Compound  Symmetry  System  Theory  Result
monoclinic Mg$_{3}$Ti$_{4}$N$_{7}$  C2/m, monoclinic  spin-orbit: if heavy  r2SCAN  ρ$_{ph}$(300 K) along the best-conducting direction (r2SCAN, SOC-corrected where applicable) 41.05 μΩ cm; r2SCAN electrical resistivity anisotropy ratio (max/min, including any SOC correction) 1.83; ρ$_{ph}$(77 K) from Ziman's formula (r2SCAN, with any SOC correction) 4.06 μΩ cm; temperature coefficient of the phonon-limited resistivity at 300 K 0.452 % per K; Drude relaxation time at 300 K (r2SCAN, with any spin-orbit correction) 9.8 fs; plasma frequency ω$_{p}$ (r²SCAN, with any spin-orbit correction) 3.09 eV
tetragonal TiPd$_{5}$Hg$_{2}$  P4/mmm, tetragonal  -  PBEsol  volume 16 Å^3/atom
monoclinic Hg$_{2}$GaC  P2$_{1}$/c, monoclinic  -  r2SCAN  volume 21 Å^3/atom
orthorhombic CsBaSb  Pnma, orthorhombic  -  r2SCAN  magnetic moment 0.0 μ_B/atom